DFT results

According to rev-vdW-DF2//r2SCAN+rVV10, the removal of one surface atom as SiCl2(g) on Si(110):H with one H on every top-layer Si atom, after uptake of 3.2 HCl per nm² (1.25 nm^2 surface supercell) (remark: not checked against measurements; a rebuilt layer, which a real surface needn't reach; an upper bound) has a removal energy (at the easiest site found, with any ligands taken from the surface) of 1.57 eV.